Simulation summary

The reaction Si-H* + MoCl5 → Si-MoCl4* + HCl on Si(100)-(2×1) with one Si–OH and one Si–H per dimer and all Si–OH sites along the same edge of the row (A = 1.18 nm² per cell) was studied in HSE06-D3(BJ)//r²SCAN+rVV10 (remark: not checked against measurements; its electronic state is in doubt), where its net reaction energy with reactants and products at infinite separation equals -0.69 eV.

The reaction WF6 → WF5* + F* at a full inhibitor layer of acetylacetone (enol) (bound by Hacac → C5H7O2* + ½ H2; 2.7 per nm²) on W(110) (clean surface) (1.48 nm² supercell, gas pressure 10 Pa) was studied in transition-state theory on r²SCAN+rVV10 (remark: not checked against measurements; the adsorbed precursor is ionized, so this holds only at about one per cell; the inhibitors move aside, over an unknown barrier; the product can fall back, so it assumes a further step that takes 1 s; the top may be a constrained point on the way into the layer; with estimated vibrations), where its log10 of the net rate per site in s⁻¹ at 250 °C, ignoring competing reactions equals -15.2, its log10 of the net rate per site in s⁻¹ at 400 °C, ignoring competing reactions equals -14.7 and its log10 of the net rate per site in s⁻¹ at 550 °C, ignoring competing reactions equals -14.3.

The reaction N-H* + Ru(EtCp)2 → N-Ru(EtCp)* + EtCpH (Ru(EtCp)2 = bis(ethylcyclopentadienyl)ruthenium) at a full inhibitor layer of (3-aminopropyl)triethoxysilane (bound by APTES → SiC9H22NO3* + H*; 1.7 per nm²), less one molecule per cell, on a-Si$_{3}$N$_{4}$ with 4.3 NH$_{2}$/nm² and 4.3 NH/nm² (1.16 nm² supercell, gas pressure 10 Pa) was studied in transition-state theory on rev-vdW-DF2//r²SCAN+rVV10 (remark: not checked against measurements; an unconfirmed saddle; its edge-sharing tetrahedra may be unusually reactive; one patch of a glass that a learned potential made; the slab has a lower form; with estimated vibrations), where its Arrhenius activation energy for reaction from the adsorbed state (250 °C) equals 2.33 eV, its log10(k/s⁻¹) from the adsorbed state at 250 °C equals -9.5, its log10 of the backward rate constant (s⁻¹) at 250 °C equals 11.4 and its lg of the reactive collision probability at the surface at 250 °C equals -19.4.

Within r²SCAN+rVV10, the reaction O-H* + Ir(MeCp)(chd) → O-Ir(chd)* + MeCpH (Ir(MeCp)(chd) = (1,3-cyclohexadiene)(methylcyclopentadienyl)iridium) at a full inhibitor layer of (dimethylamino)trimethylsilane (bound by SiMe3(NMe2) + H* → SiC3H9* + C2H7N; 0.7 per nm²) on methylated a-SiO$_{2}$ slab modeling SiOCH, bearing 2.8 Si-CH$_{3}$ groups and 1.4 OH groups per nm² (A = 1.45 nm² per cell) (remark: one patch of a glass that a learned potential made; the slab may have a lower form) is found to have a H–C distance between the reacting atoms in the transition state of 1.39 angstrom, an Ir–O distance between the reacting atoms in the transition state of 2.08 angstrom, an O–H distance between the reacting atoms in the transition state of 1.22 angstrom, a TS Ir–C distance (reacting, shortest of 5) of 2.22 angstrom and a TS Ir–C distance (reacting, longest of 5) of 3.35 angstrom.

Si3H8 adsorbed on a-HfO$_{2}$ slab with 6.7 surface OH per nm² (A = 1.19 nm² per cell) was studied in transition-state theory on r²SCAN+rVV10 (remark: not checked against measurements; one patch of a glass that a learned potential made), where its activation energy for molecular desorption from the Arrhenius equation at 250 °C equals 0.66 eV, its log10 of the frequency factor for molecular desorption in s⁻¹ at 250 °C equals 17.0, its decadic logarithm of the molecular desorption rate constant in s⁻¹ at 150 °C equals 9.1, its decadic logarithm of the molecular desorption rate constant in s⁻¹ at 250 °C equals 10.7, its decadic logarithm of the molecular desorption rate constant in s⁻¹ at 350 °C equals 11.7 and its decadic logarithm of the molecular desorption rate constant in s⁻¹ at 450 °C equals 12.4.

Within transition-state theory on optB88-vdW//r²SCAN+rVV10, Co(CO)3(NO) adsorbed on clean TiN(100) (A = 1.16 nm² per cell) (remark: not checked against measurements; its electronic state is in doubt; the adsorbed molecule has a nearly broken bond) is found to have an activation energy for molecular desorption from the Arrhenius equation at 250 °C of 2.20 eV, a decadic logarithm of the molecular desorption rate constant in s⁻¹ at 150 °C of -6.1, a decadic logarithm of the molecular desorption rate constant in s⁻¹ at 250 °C of -1.0, a decadic logarithm of the molecular desorption rate constant in s⁻¹ at 350 °C of 2.3 and a decadic logarithm of the molecular desorption rate constant in s⁻¹ at 450 °C of 4.8.

Within transition-state theory on rev-vdW-DF2//r²SCAN+rVV10, the reaction C4H7O2* + H2 → nPrCOOH + H* at a full inhibitor layer of butanoic acid (bound by nPrCOOH → C4H7O2* + ½ H2; 6.3 per nm²) on Ru(0001) (clean surface) (1.57 nm² supercell, gas pressure 10 Pa) (remark: r2SCAN+rVV10 missed its lab check on layers' densities and losses) is found to have a log10 of the net rate per site in s⁻¹ at 150 °C, ignoring competing reactions of -6.1, a log10 of the net rate per site in s⁻¹ at 250 °C, ignoring competing reactions of -3.2, a log10 of the net rate per site in s⁻¹ at 350 °C, ignoring competing reactions of -2.1 and a log10 of the net rate per site in s⁻¹ at 450 °C, ignoring competing reactions of -1.4.

Within rev-vdW-DF2//r²SCAN+rVV10, the reaction [C6H6N]* + Ir(MeCp)(chd) → MeCp* + [C6H6N]Ir(chd) (Ir(MeCp)(chd) = (1,3-cyclohexadiene)(methylcyclopentadienyl)iridium) at a full inhibitor layer of aniline (bound by aniline → C6H6N* + ½ H2; 5.4 per nm²) on Cu(111) (clean surface) (A = 1.48 nm² per cell) (remark: not checked against measurements; a surface atom is drawn up, over an unknown barrier; an inhibitor lifts off the surface, over an unknown barrier; from a constrained structure, not a true saddle) is found to have a TS energy relative to separated reactants of 2.83 eV and an activation barrier from the adsorbed state of 3.28 eV.

The reaction RuCpEt(CO)2 → Ru(C5H5)Et(CO)* + CO* (RuCpEt(CO)2 = dicarbonyl(cyclopentadienyl)(ethyl)ruthenium) on disordered RuO2 layer on Ru(0001), with 3.8 OH per nm² (a model of ruthenium's native oxide) (1.57 nm² cell, gas at 10 Pa) was studied in transition-state theory on optB88-vdW//r²SCAN+rVV10 (remark: r2SCAN+rVV10 missed its lab check on sticking probabilities; its electronic state is in doubt; one patch of a glass that a learned potential made; with estimated vibrations), where its log10(k/s⁻¹) from the adsorbed state at 250 °C equals 1.6.

Within r²SCAN+rVV10, the reaction [C4H9O3P]H* + Hf(NMe2)4 → [C4H9O3P]Hf(NMe2)3* + HNMe2 (Hf(NMe2)4 = tetrakis(dimethylamido)hafnium) at a full inhibitor layer of butylphosphonic acid (bound by BuPO3H2 + OH* → PC4H10O3* + H2O; 1.4 per nm²) on amorphous WO$_{3}$ with 4.1 OH/nm² (model of the native oxide on W) (A = 1.46 nm² per cell) (remark: not checked against measurements; from a constrained structure, not a true saddle; may be too low, as electrons probably enter the slab's coarsely sampled conduction band; one patch of a glass that a learned potential made; the true top may be higher) is found to have a TS energy relative to separated reactants of -1.50 eV.

Within HSE06-D3(BJ)//r²SCAN+rVV10, the reaction SiMe2(NMe2)2 → SiMe2(NMe2)* + NMe2* (SiMe2(NMe2)2 = bis(dimethylamino)dimethylsilane) on OH-covered wurtzite CoO(0001) (5.7 bridging OH/nm²) as a model for the native oxide on Co (A = 1.40 nm² per cell) (remark: not checked against measurements) is found to have a final-state energy with products adsorbed, relative to reactants at infinite separation of -1.19 eV.

The reaction [C6H5N]H* + InCp → [C6H5N]In* + CpH (InCp = (cyclopentadienyl)indium) at a full inhibitor layer of aniline (bound by aniline → C6H6N* + ½ H2; 2.6 per nm²) on Mo(110) (clean surface) (A = 1.54 nm² per cell) was studied in r²SCAN+rVV10 (remark: an unconfirmed saddle), where its H–C distance between the reacting atoms in the transition state equals 1.34 angstrom, its In–N distance between the reacting atoms in the transition state equals 2.43 angstrom, its N–H distance between the reacting atoms in the transition state equals 1.46 angstrom, its TS In–C distance (reacting, shortest of 5) equals 2.83 angstrom and its TS In–C distance (reacting, longest of 5) equals 3.13 angstrom.